With r2SCAN meta-GGA, we obtain for double perovskite La<sub>2</sub>MgGeO<sub>6</sub> (remark: without LO-TO splitting) a highest phonon wavenumber at q = 0 (without LO–TO splitting) of 722 cm⁻¹.
Calculations on Bi16Sn15WO56 (space group P-1) with r2SCAN meta-GGA yield a volume of 13.8 A^3/atom.
Calculations on ordered AgInSe<sub>0.5</sub>S<sub>1.5</sub> (space group No. 5) with HSE06 hybrid DFT yield a calculated minimum direct band gap of 1.35 eV and a calculated SOC-corrected band gap of 1.34 eV.
With r2SCAN+rVV10, we obtain for La3In4Ge (space group I4/mcm) an E<sub>form</sub> of -0.74 eV per atom.
Calculations on BaPd<sub>3</sub>Ga<sub>2</sub> intermetallic (space group No. 191) with r2SCAN meta-GGA yield a K<sub>0</sub> of 102 GPa.
With r2SCAN meta-GGA, we obtain for the (11-20) surface of NdP3O9·3H2O (space group P-6) (remark: perhaps lowered by a distortion) a surface formation energy of 0.49 J/m^2.
With r2SCAN+rVV10, we obtain for the hafnium carbide Hf<sub>3</sub>C<sub>2</sub> (space group No. 12) a shear modulus of 128 GPa and a Young's modulus E of 311 GPa.
With r2SCAN meta-GGA, we obtain for the (1 0 4) surface plane of Mg<sub>4</sub>Hg<sub>3</sub>Sn intermetallic (space group No. 123) a work function of 3.95 eV.
Calculations on TlSe-type In<sub>0.5</sub>Ga<sub>0.5</sub>Se (space group No. 140) with r2SCAN+rVV10 yield a net magnetic moment μ of 0.00 Bohr magnetons per atom.
Calculations on the (1 0 0) surface plane of palladium gallium arsenide Pd<sub>5</sub>GaAs (space group No. 123) with r2SCAN meta-GGA (remark: on (100), nearest to Pd) yield a r2SCAN dissociative adsorption energy of H<sub>2</sub>S (adjacent fragments) of -0.68 eV.
Calculations on KSbTe<sub>2</sub> (space group No. 166) with r2SCAN+rVV10 yield a calculated minimum direct band gap of 1.40 eV.
Calculations on interstitial Li in orthorhombic CaZrO3 (space group Pnma) with the study of a defect (r2SCAN, against HSE06's band edges, with one trapped carrier's self-interaction removed) yield a defect formation energy for a midgap Fermi level, minimized over the allowed atomic chemical potentials of -0.48 eV and a ΔE<sub>f</sub> of the interstitial (E<sub>F</sub> at mid-gap, μ of the pure element) of -0.77 eV.
With r2SCAN+rVV10, we obtain for ZrTaN (space group P4/nmm) (no spin) a calculated energy band gap of 0.00 eV.
Calculations on a neutral missing O atom in potassium tantalum oxide K<sub>3</sub>Ta<sub>4</sub>O<sub>12</sub> (space group No. 229) (oxygen-rich environment) with r2SCAN meta-GGA yield a defect formation enthalpy ΔH<sub>f</sub> of 0.10 eV.
With r2SCAN meta-GGA, we obtain for Y2PSe (space group I41/amd) a K<sub>0</sub> of 87 GPa.
With an optimally tuned hybrid (PBE-based, with a spin-orbit correction), we obtain for BiAuO3 (space group Pnma) a calculated smallest vertical gap minus fundamental gap at the optimally tuned hybrid level of 0.02 eV.
With r2SCAN meta-GGA, we obtain for TiRu<sub>4</sub>Al<sub>3</sub> intermetallic (space group No. 139) a ρ<sub>calc</sub> of 8.16 g/cm3, an energy relative to competing phases of -7 meV/atom, a cohesive energy per atom of 5.87 eV per atom and an electronic density of states at the Fermi level N(E<sub>F</sub>) of 0.80 per eV per atom.
With r2SCAN meta-GGA, we obtain for the barium strontium uranium oxide Ba<sub>2</sub>SrUO<sub>6</sub> (space group No. 14) a K<sub>0</sub> of 98 GPa.
Calculations on Ba<sub>2</sub>B<sub>10</sub>O<sub>17</sub> (space group No. 2) with r2SCAN meta-GGA yield a ρ<sub>calc</sub> of 3.47 g/cm3, an energy relative to competing phases of -2 meV/atom and a cohesive energy per atom of 6.71 eV per atom.
Calculations on Sr<sub>3</sub>Cu<sub>2</sub>Sc<sub>2</sub>O<sub>5</sub>S<sub>2</sub> (space group No. 139) (face: (0 0 1), atoms: as cut) with a search for surface states (r2SCAN) yield a calculated combined extension of occupied and unoccupied surface states into the gap of 1.62 eV, a calculated extent of occupied surface states into the band gap of 0.00 eV and a calculated in-gap extent of unoccupied surface states below the bulk CBM of 1.62 eV.
With r2SCAN+U ΔSCF, scaled to measurement, we obtain for the strontium scandium oxide Sr<sub>3</sub>Sc<sub>4</sub>O<sub>9</sub> (space group No. 146) an estimated lowest 4f→5d absorption energy of Ce³⁺ of 2.76 eV.
With r2SCAN, against HSE06's band edges, we obtain for an Al-for-Si substitution in zinc silicate phase IV an acceptor CTL w.r.t. VBM of 1.71 eV and a deepest defect level measured from the nearest band edge of 1.71 eV.
With r2SCAN meta-GGA, we obtain for BiGaO3 (space group Pcca) an E<sub>form</sub> of -1.69 eV per atom.
Calculations on Sr2BiVO6 (space group Cmc21) with HSE06 hybrid DFT yield a calculated minimum direct band gap of 4.19 eV and a calculated SOC-corrected band gap of 3.91 eV.
Calculations on the palladium arsenide Pd<sub>3</sub>As (space group No. 62) with r2SCAN meta-GGA yield a shear modulus of 24 GPa and a Young's modulus E of 68 GPa.
Calculations on B in dilute solid solution in aluminum titanium nitride AlTi<sub>3</sub>N<sub>4</sub> (space group No. 221) with r2SCAN meta-GGA yield a heat of solution of boron on the nitrogen sublattice of -0.38 eV, an E<sub>sol</sub>(B_N) at the solubility limit of 0.78 eV and a change in supercell volume on replacing one nitrogen atom with boron of 3.2 Å^3.
With r2SCAN+U, we obtain for the thallium calcium chromium fluoride TlCa<sub>8</sub>Cr<sub>7</sub>F<sub>40</sub> (space group No. 2) (remark: the magnetic order is undecided) a net magnetic moment μ of 0.05 Bohr magnetons per atom.
With r2SCAN+rVV10, we obtain for Cs2LiSbCl6 (space group Fm-3m) a volume of 28.2 A^3/atom.
Calculations on TiGe2O6 (space group P-31m) with r2SCAN meta-GGA yield a net magnetic moment μ of 0.00 Bohr magnetons per atom.
With HSE06 hybrid DFT, we obtain for TlTeS (space group No. 1) a valence band complexity factor N<sub>v</sub>*K* from HSE06 of 2.9, a HSE06 hole effective mass along the lightest direction of 0.13 m0, a m<sub>h</sub>* in the heaviest direction (HSE06) of 1.82 m0, a smallest HSE06-calculated vertical energy distance from the hole band to the next band near the VB edge of 0.32 eV, an assured HSE06 complexity factor for holes of 2.9 and an assured m*<sub>DOS</sub>,h (HSE06) of 0.68 m0.
With r2SCAN+rVV10, we obtain for the strontium cadmium antimonide SrCd<sub>2</sub>Sb<sub>2</sub> (space group No. 164) a shear modulus of 21 GPa and a Young's modulus E of 54 GPa.
Calculations on MoIn31P32 (space group P-43m) with r2SCAN+rVV10 (remark: the magnetic order is undecided) yield a maximum magnetic moment on an individual atom of 0.56 μ_B, a net magnetization of 0.01 T and an energetic preference for ferromagnetism over the lowest-lying alternative ordering of 0.0 meV per magnetic atom.